First-principles data

We ran HSE06 on CuPN2 in I-42d and found that its calculated maximum gap around the Fermi energy is 3.291 eV and its calculated energy separation between the highest filled and lowest empty states is 3.291 eV.
When Zn₄B₆O₁₃ in I4̄3m, #217 is calculated with HSE06, the calculated maximum gap around the Fermi energy is 5.444 eV and the calculated energy separation between the highest filled and lowest empty states is 5.444 eV. In the lab, it shows a band gap of 5.8 eV.
When AuScOSe in P2₁, #4 is calculated with DD-RSH-CAM, the calculated maximum gap around the Fermi energy is 2.529 eV and the calculated energy separation between the highest filled and lowest empty states is 2.529 eV.
When a C dopant on an O site (CO) in low cristobalite (SiO₂) (3.12% C doping) is calculated with HSE06, the calculated maximum gap around the Fermi energy is 4.032 eV, the calculated energy separation between the highest filled and lowest empty states is 4.032 eV, the M_tot per cell is 2 μ_B and the largest local spin magnetic moment μ_spin is 1.020 μ_B. Experimentally, undoped SiO2 (phase not stated) has a band gap of 9.0 eV (300 K).
We ran HISS on AlGa₃In₂Sb₆ in P4̄m2, #115 and found that its calculated maximum gap around the Fermi energy is 1.063 eV and its calculated energy separation between the highest filled and lowest empty states is 1.063 eV.
When a Cd dopant on a Cu site (CdCu) in CuF₃ in P6₃22, #182 (site fraction 1/6) is calculated with HSE06, the calculated maximum gap around the Fermi energy is 1.937 eV, the calculated energy separation between the highest filled and lowest empty states is 0.000 eV, the M_tot per cell is 1 μ_B and the largest local spin magnetic moment μ_spin is 1.284 μ_B.
We ran HSE06+D3(BJ) on Cl substituting for S (site 2 of 7) in Pt3SnSeS7 in P1 (1 in 28) and found that its calculated maximum gap around the Fermi energy is 1.233 eV and its calculated energy separation between the highest filled and lowest empty states is 0.000 eV.
When Y substituting for Ba in BaHOI in Pnma (1 in 8) is calculated with r2SCAN+D3(BJ)-ATM, the calculated maximum gap around the Fermi energy is 3.745 eV and the calculated energy separation between the highest filled and lowest empty states is 0.625 eV.
We ran r2SCAN on a Cd dopant on an In site (CdIn) in AlGaInN₃ in Cc, #9 (site fraction 1/6) and found that its calculated maximum gap around the Fermi energy is 1.957 eV and its calculated energy separation between the highest filled and lowest empty states is 0.000 eV.
When Ca substituting for Mg in MgHg2Zn2Se5 in I-4m2 (1 in 5) is calculated with DD-PBE0, the calculated maximum gap around the Fermi energy is 1.291 eV and the calculated energy separation between the highest filled and lowest empty states is 1.291 eV.
We ran HSE06 on a nanosheet of AsSe₂ and found that its calculated maximum gap around the Fermi energy is 1.491 eV and its calculated energy separation between the highest filled and lowest empty states is 1.491 eV.
When a Se dopant on a S site (SeS) in InSbS in C2/m, #12 (site fraction 1/12) is calculated with r2SCAN+D3(BJ)-ATM, the calculated maximum gap around the Fermi energy is 1.224 eV and the calculated energy separation between the highest filled and lowest empty states is 1.224 eV.